DFT results

Q: What does optB88-vdW//rev-vdW-DF2 give for the surface reaction CH₃CH(CH₃)OH(ads) → CH₃CH(CH₂)OH(ads) + H(ads) on Rh(111) precovered with 1.9 ethylcyclopentadienyl groups per nm² (surface cell area 1.57 nm²) (remark: the same calculation in rev-vdW-DF2 missed its lab check on clean surfaces' barriers)?
A: The transition-state energy relative to the adsorbed reactant is 0.90 eV.

Task: estimate the RPBE//rev-vdW-DF2 result for the surface dissociation step N₂H₄(ad) → 2 NH₂(ad) on iridium(100).
Answer: transition-state energy relative to the adsorbed reactant 0.23 eV and transition-state energy referenced to the vapor-phase reactant -0.81 eV

Task: estimate the r2SCAN+rVV10//rev-vdW-DF2 result for the reaction Ru(C2H5)Cp(CO)2* → Ru(C2H5)(CO)2* + (Cp)* on Ru(10-15) precovered with 4.1 C2H5 per nm² (surface cell area 1.69 nm²) (remark: the same calculation in rev-vdW-DF2 missed its lab check on clean surfaces' barriers; the barrier may be far too high, as the path may not begin at the reactant's lowest pose; the saddle has no imaginary mode on a rigid slab; DFT didn't follow the whole path).
Answer: transition-state energy relative to the adsorbed reactant 1.21 eV

Q: What does optB88-vdW//rev-vdW-DF2 give for the reaction Ru(chd)(CO)3* → Ru(chd)(CO)2* + CO* on Al-terminated RuAl(100) precovered with 22.3 Ru per nm² (1.61 nm² cell, chd: 1,3-cyclohexadiene) (remark: the same calculation in rev-vdW-DF2 missed its lab check on clean surfaces' barriers; the surface itself rearranges; the layer rearranges into a higher form than its reference, and a lower one may exist; an adsorbate's ring lies on the surface, and has nearly left its metal; it may split as it lands; the barrier may be too high, as the path starts above the reactants' lowest state; the search may have missed a lower arrangement of the layer)?
A: The transition-state energy relative to the adsorbed reactant is 0.40 eV.